crystal & space group & system & theory & remark & conduction band minimum below the vacuum level [eV] \\
\hline
MgSn5Te6 & C2/m, No. 12 & (010) face, slab thickness = 13.2 Å & HISS & - & 3.9 \\
Ag2CdGeSeTe3 & Cm, No. 8 & (010) face, slab thickness = 13.3 Å & HSEsol & - & 4.6 \\
EuZnSbF & P4/nmm, No. 129 & (101) face, slab thickness = 7.7 Å & HSE12 & doubtful: this k-mesh is coarse for a metal & 3.0 \\
Cd2Hg3STe4 & Cm & (010) surface, 9.0 Å film & DFT (PBEsol) & - & 4.2 \\
RbZnI3 & C2/m, No. 12 & (001) face, slab thickness = 17.5 Å & hybrid DFT (HSE06) & - & 2.2 \\
Hf2ZrTi2S10 & C2/m, No. 12 & 2D sheet, layer count 1 & HSE06+D3(BJ) & - & 5.3 \\
LaCrS3 & Pnma, No. 62 & (001) face, slab thickness = 13.0 Å & hybrid DFT (HSE06) & - & 4.0 \\
CuVO3 & Cm & (010) surface, 6.3 Å film & vdW-DF2 & - & 5.2 \\
VGe2O6 & C2/c, No. 15 & (001) face, slab thickness = 5.2 Å & hybrid DFT (HSE06) & doubtful & 5.3 \\
Ba2SrCl6 & Immm, No. 71 & (110) face, slab thickness = 8.2 Å & hybrid DFT (HSE06) & - & 1.5 \\
BaLaNiRuO6 & I-4 & (100) surface, 5.5 Å film & DFT (r2SCAN) & doubtful: the run may have ended in a false, metastable or unconverged electronic or spin state & 4.0 \\
Sr2CeO4 & Pbam & (100) surface, 12.1 Å film & r2SCAN+D3(BJ) & - & 2.8 \\
CaZn2Bi2 & P-3m1, No. 164 & (10-11) face, slab thickness = 3.5 Å & DFT (r2SCAN) & - & 3.5 \\
TiVO4 & Pmma, No. 51 & (001) face, slab thickness = 9.4 Å & hybrid DFT (HSE06) & doubtful & 5.6 \\
TiRhAs & F-43m, No. 216 & (110) face, slab thickness = 4.1 Å & hybrid DFT (HSE06) & - & 3.5 \\
CdInPSe & - & film, in (11-20) orientation,, slab thickness of about 8 Å, indexed in the ordered cell, P atoms nearest the surface replaced with Sb & optB86b-vdW & - & 4.0 \\